Calculated properties

[r2SCAN+SOC] CaPtPb2O6 in Cmmm, Ca_Pb^{×} defect, 30-atom supercell: density of states within about 0.4 eV of the Fermi level = 0.376 states/eV per atom
[HSE12s] NbPtCu in P-6m2, neutral Nb vacancy, 36-atom cell: density of states within about 0.4 eV of the Fermi level = 0.540 states/eV per atom
[PBEsol+DMFT] Sb4Te3 in R-3m, V substituting for Sb (6-fold site), 1 in 16: largest lasting moment of a d shell in the paramagnet = 3.192 μB, largest instantaneous moment of a d shell = 3.370 μB
[DFT (r2SCAN)] Rh2CuNiAl2 in Fmm2: density of states within about 0.4 eV of the Fermi level = 0.603 states/eV per atom, energy of mixing from RhCuAl and RhNiAl in the Fmmm structure = 21.32 meV/atom